- VNbB (100) surface in I4/mmm, #139, 9.9 Å film: optB88-vdW workfunction 3.75 eV
- Ir<sub>2</sub>Mg<sub>2</sub>Sr (100) surface in I4/mmm, #139, 10.9 Å film: revTPSS workfunction 3.74 eV
- Mo<sub>2</sub>C (110) surface in Pbcn, #60, 3.7 Å film: HSE06 workfunction 3.47 eV [experimental value: Mo2C (phase not stated): work function = 4.74 eV]
- ZnCuIrSr (11-20) surface in R3m, #160, 10.7 Å film: mBEEF workfunction 3.57 eV
- In3SnBi in C2/m, (100) surface, 11.4 Å film: PBEsol workfunction 4.06 eV
- Mn<sub>3</sub>N, (11-20)-oriented slab, about 8 Å thick, with Ni for the outermost Mn: PBEsol (remark: doubtful) workfunction 4.91 eV
- RhRu<sub>5</sub>Ta<sub>6</sub>, (100)-oriented slab, about 12 Å thick ({110} on the underlying tetragonal axes), with Co for the outermost Ru: PBEsol workfunction 4.26 eV
- MnAsS4, Ge substituting for As in a sheet, 1 in 6: HISS workfunction 5.82 eV